Calculated properties

## manganese(II) telluride, nanosheet
DFT-PBEsol results
remark: doubtful
WF: 4.19 eV

## GaAlO3 in R32, +1.5% biaxial strain in the (0001) plane
PET-OMAD-S (machine-learned potential) results
average volume per atom: 9.3 Å3/atom

## CdI2, sheet, +1.5% biaxial strain in its plane
DFT-PBEsol results
mean nearest-neighbour (NN) spacing: 2.989 Å
geometric thickness (center to center of the outermost atoms): 3.359 Å
smallest first-neighbour distance of cadmium: 2.989 Å
distance from Cd to its farthest first-shell neighbor: 2.989 Å

## orthorhombic MnPtCo2Ni4 in Pmm2
DFT-PBEsol results
remark: doubtful
net magnetic moment μ: 1.03 μB per atom

## PbCdSeTe in P3m1
WC results
average volume per atom: 35.0 Å3/atom

## monoclinic ZrSnSe4 in P2/m
PBE+D3(BJ) results
remark: doubtful: the k-mesh, or the interpolation on it, may be too coarse
near-Fermi-level density of states (DOS, window half-width ≈ 0.2 eV): 0.236 states/eV per atom

## trigonal InGaP2 in P3m1, +4.5% biaxial (0001) strain at constant perpendicular cell length
DFT-PBE results
remark: doubtful: the gap is so narrow that the bands may be inverted
directionally averaged hole effective mass (harmonic mean): 0.080 m0

## orthorhombic Na2MgGeO4 in Pmm2
DFT-PBEsol results
formation enthalpy: -1.90 eV per atom